DFT results

According to HSE06, the ($\mathrm{Nb_{Hf}}$–$\mathrm{Sc_{Hf}}$) defect complex in monoclinic HfO$_{2}$ (charge +1, spin 1/2, about C1 symmetry, nucleus: Nb with 7 O at 1.88 to 2.28 Å, part of the defect, 4.27 Å from the atom with the most spin) (remark: not checked against measurements) has a quadrupole coupling eQVzz/h of ⁹³Nb of -55.9 MHz and a field-gradient asymmetry η of 0.31.
According to r2SCAN on r2SCAN+rVV10 geometries, a Cl atom (bonded to Zr, and to Co of the surface; one of 2 alike) of intact adsorbed ZrCl4 on bare Co(0001) slab (surface coverage 1.19 nm⁻²) has a Bader charge of Cl (ground state) of -0.65 e, a Bader charge of Cl (with the core hole, counting its charge) of -0.04 e and an adsorbate's gain of Bader electrons with the core hole (which overstates the charge transfer) of 0.62.